niobium carbide Nb2C (P-3m1, No. 164), phosphorus-on-carbon substitution, 1 out of 9 by GGA-PBEsol (remark: doubtful: it includes the strain energy of another functional's geometry) => substitution energy E_sub 0.91 eV
ilmenite SnZnO3, aluminum-on-tin substitution, 1 out of 8 by PBE+D3(BJ) (remark: doubtful: it includes the strain energy of another functional's geometry) => substitution energy E_sub -1.61 eV
Bi5SbSe6 (P3m1, No. 156), tin-on-bismuth substitution (site 3 of 5), 1 out of 15 by vdW-DF-cx (remark: doubtful: it includes the strain energy of another functional's geometry) => substitution energy E_sub -0.22 eV
hafnium germanide Hf3Ge2 (P4/mbm, No. 127), tin-on-germanium substitution, 1 out of 12 by PET-OMat-S (machine-learned potential) => substitution energy E_sub 1.22 eV
Sn2CGe (P3m1), Sb substituting for Ge, 1 in 9 by GGA-PBE => substitution energy E_sub 0.61 eV
1T-HfS2 (P-3m1), N substituting for S, under +1.6% of biaxial strain in the (0001) plane, 1 in 18 by PBE+D3(BJ) => substitution energy E_sub 1.60 eV
indium gallium aluminum nitride In2GaAl3N6 (P3m1, No. 156), mercury-on-aluminum substitution (site 2 of 3), 1 out of 9 by PET-OMat-S (machine-learned potential) => substitution energy E_sub 5.64 eV
scandium vanadium bromide ScVBr6 (P-31m, No. 162), titanium-on-scandium substitution, 1 out of 6 by r²SCAN (remark: doubtful: it includes the strain energy of another functional's geometry) => substitution energy E_sub 1.38 eV
Ti7WC4 (R3m), B substituting for C (next to 6 Ti), 1 in 8 by PET-MAD-S 1.6 (machine-learned potential) => substitution energy E_sub 1.63 eV
NbZr2CN2 (Imm2, No. 44), chlorine-on-nitrogen substitution (site 2 of 2), 1 out of 10 by SevenNet-l3i5 (machine-learned potential) => substitution energy E_sub 2.34 eV
cuprostibite (Cu2Sb), iron-on-copper substitution (12-fold site), 1 out of 16 by r²SCAN (remark: doubtful: it includes the strain energy of another functional's geometry) => substitution energy E_sub 0.40 eV
Ca-Mg compound CaMg3 (Fm-3m, No. 225), gold-on-magnesium substitution (next to 8 Mg), 1 out of 24 by GGA-PBEsol => substitution energy E_sub -0.77 eV
ZB GaAs, boron-on-gallium substitution, 1 out of 16 by r²SCAN => substitution energy E_sub 1.58 eV
Al7P2As2Sb3 (Cm), Si substituting for As (site 1 of 2), 1 in 6 by GGA-PBEsol => substitution energy E_sub 1.79 eV
calcium indium oxide Ca2In2O5 (Ima2, No. 46), germanium-on-indium substitution (4-fold site), 1 out of 8 by r²SCAN => substitution energy E_sub 0.61 eV
scandium aluminum nitride ScAl3N4 (Cm, No. 8), magnesium-on-scandium substitution (site 2 of 2), 1 out of 4 by GGA-PBE => substitution energy E_sub 3.20 eV
tetragonal WSi2 (I4/mmm, No. 139), aluminum-on-silicon substitution, 1 out of 18 by r²SCAN (remark: doubtful: it includes the strain energy of another functional's geometry) => substitution energy E_sub 0.02 eV
Sn3S2Se4 (P-3m1, No. 164), chlorine-on-selenium substitution (site 1 of 2), 1 out of 16 by LDA => substitution energy E_sub -1.05 eV
lanthanum ruthenium boride LaRu3B2 (P6/mmm, No. 191), chlorine-on-boron substitution, 1 out of 12 by GGA-PBE => substitution energy E_sub 2.27 eV
anti-NiAs-type NbN, oxygen-on-nitrogen substitution, 1 out of 18 by MACE-MPA-0 (machine-learned potential) => substitution energy E_sub -0.43 eV
rock-salt AgCl (Fm-3m), Li substituting for Ag, 1 in 16 by PBEsol+D3(BJ) => substitution energy E_sub -3.00 eV
C11b AlCr2, lead-on-aluminum substitution, 1 out of 9 by MACE-MPA-0 (machine-learned potential) => substitution energy E_sub 2.91 eV
GeBi2Te4 (R3m, No. 160), silicon-on-bismuth substitution (site 2 of 2), 1 out of 8 by LDA (remark: doubtful: it includes the strain energy of another functional's geometry) => substitution energy E_sub 0.69 eV
Bi4I3Br (Cm, No. 8), tellurium-on-bismuth substitution (site 3 of 4), 1 out of 12 by PBE+D3(BJ) (remark: doubtful) => substitution energy E_sub 1.05 eV